{"compound": "NbRu₂P₁₂", "space_group": "C2/c", "method": "r2SCAN meta-GGA", "Nb 4d orbital occupancy per atom": 4.5, "occupied Nb 4d band center relative to the Fermi level [eV]": -2.92, "Ru 4d orbital occupancy per atom": 7.3, "occupied Ru 4d band center relative to the Fermi level [eV]": -3.61, "P 3p orbital occupancy per atom": 3.4, "occupied P 3p band center relative to the Fermi level [eV]": -5.25}
{"compound": "CsMgSbTe₃", "space_group": "Cmc2₁", "method": "r2SCAN+rVV10", "Cs 5p orbital occupancy per atom": 6.0, "normalized first moment of the occupied Cs 5p projected density of states about the VBM [eV]": -8.73, "Sb 5s orbital occupancy per atom": 1.9, "normalized first moment of the occupied Sb 5s projected density of states about the VBM [eV]": -8.63, "Sb 5p orbital occupancy per atom": 2.7, "Te 5s orbital occupancy per atom": 1.9}
{"compound": "CsZn2(BO3)F2", "space_group": "R32", "method": "r2SCAN meta-GGA", "Cs 5p orbital occupancy per atom": 6.0, "normalized first moment of the occupied Cs 5p projected density of states about the VBM [eV]": -5.79, "Zn 3d orbital occupancy per atom": 9.9, "normalized first moment of the occupied Zn 3d projected density of states about the VBM [eV]": -3.80, "B 2p orbital occupancy per atom": 1.0, "normalized first moment of the occupied B 2p projected density of states about the VBM [eV]": -4.58}
{"compound": "C12H7Cl4NO2S", "space_group": "P-1", "method": "r2SCAN+rVV10", "C 2p orbital occupancy per atom": 2.7, "normalized first moment of the occupied C 2p projected density of states about the VBM [eV]": -5.05, "H 1s orbital occupancy per atom": 0.6, "normalized first moment of the occupied H 1s projected density of states about the VBM [eV]": -6.25, "O 2p orbital occupancy per atom": 4.8, "normalized first moment of the occupied O 2p projected density of states about the VBM [eV]": -3.90}
{"compound": "CaCuGa₂", "space_group": "R3̄m", "method": "r2SCAN meta-GGA", "Cu 3d orbital occupancy per atom": 9.7, "occupied Cu 3d band center relative to the Fermi level [eV]": -3.34, "Ga 4s orbital occupancy per atom": 1.3, "occupied Ga 4s band center relative to the Fermi level [eV]": -6.10, "Ga 4p orbital occupancy per atom": 2.6, "occupied Ga 4p band center relative to the Fermi level [eV]": -2.59}
{"compound": "BaFe₄Ti₂O₁₁", "space_group": "C2/c", "method": "r2SCAN+U", "O 2p orbital occupancy per atom": 5.1, "normalized first moment of the occupied O 2p projected density of states about the VBM [eV]": -2.91}
{"compound": "FeBr₂F₂", "space_group": "Cmmm", "method": "r2SCAN+U+rVV10", "Fe 3d orbital occupancy per atom": 5.7, "occupied Fe 3d band center relative to the Fermi level [eV]": -7.49, "Br 4p orbital occupancy per atom": 5.2, "occupied Br 4p band center relative to the Fermi level [eV]": -2.39, "F 2p orbital occupancy per atom": 5.6, "occupied F 2p band center relative to the Fermi level [eV]": -5.43}
{"compound": "ScZrPdIn", "space_group": "P4mm", "method": "r2SCAN meta-GGA", "In 5s orbital occupancy per atom": 1.1, "occupied In 5s band center relative to the Fermi level [eV]": -6.00, "In 5p orbital occupancy per atom": 2.4, "occupied In 5p band center relative to the Fermi level [eV]": -2.63}
{"compound": "La₃PdGa₁₀", "space_group": "Pmmm", "method": "r2SCAN meta-GGA", "Ga 4s orbital occupancy per atom": 1.0, "occupied Ga 4s band center relative to the Fermi level [eV]": -6.82, "Ga 4p orbital occupancy per atom": 2.1, "occupied Ga 4p band center relative to the Fermi level [eV]": -3.05}
{"compound": "Ni7IrZn4", "space_group": "P-1", "method": "r2SCAN meta-GGA", "Ni 3d orbital occupancy per atom": 9.0, "occupied Ni 3d band center relative to the Fermi level [eV]": -1.72, "Ir 5d orbital occupancy per atom": 8.2, "occupied Ir 5d band center relative to the Fermi level [eV]": -3.48, "Zn 3d orbital occupancy per atom": 10, "occupied Zn 3d band center relative to the Fermi level [eV]": -7.47}
{"compound": "TlCd₂NpO₆", "space_group": "R3", "method": "r2SCAN meta-GGA", "Tl 6s orbital occupancy per atom": 1.8, "normalized first moment of the occupied Tl 6s projected density of states about the VBM [eV]": -2.87, "Tl 6p orbital occupancy per atom": 0.6, "normalized first moment of the occupied Tl 6p projected density of states about the VBM [eV]": -3.27, "Cd 4d orbital occupancy per atom": 9.9, "normalized first moment of the occupied Cd 4d projected density of states about the VBM [eV]": -7.18}
{"compound": "LaRhAl", "space_group": "Pnma", "method": "r2SCAN meta-GGA", "La 5d orbital occupancy per atom": 2.3, "occupied La 5d band center relative to the Fermi level [eV]": -2.28, "La 4f orbital occupancy per atom": 0.2, "occupied La 4f band center relative to the Fermi level [eV]": -1.77, "Rh 4d orbital occupancy per atom": 8.4, "occupied Rh 4d band center relative to the Fermi level [eV]": -2.57}
{"compound": "Y₂Ni₂In", "space_group": "P4/mbm", "method": "r2SCAN meta-GGA", "In 5p orbital occupancy per atom": 2.4, "occupied In 5p band center relative to the Fermi level [eV]": -2.28}
{"compound": "CaMgTl2", "space_group": "Fm-3m", "method": "r2SCAN meta-GGA", "Tl 6s orbital occupancy per atom": 1.7, "occupied Tl 6s band center relative to the Fermi level [eV]": -6.54, "Tl 6p orbital occupancy per atom": 2.6, "occupied Tl 6p band center relative to the Fermi level [eV]": -2.08}
{"compound": "LaZn₂P₂", "space_group": "P3̄m1", "method": "r2SCAN meta-GGA", "P 3p orbital occupancy per atom": 4.3, "occupied P 3p band center relative to the Fermi level [eV]": -3.96}
{"compound": "Ba₂PdGaAl₆", "space_group": "R3̄m", "method": "r2SCAN meta-GGA", "Ga 4p orbital occupancy per atom": 2.6, "occupied Ga 4p band center relative to the Fermi level [eV]": -3.07, "Al 3p orbital occupancy per atom": 2.3, "occupied Al 3p band center relative to the Fermi level [eV]": -3.29}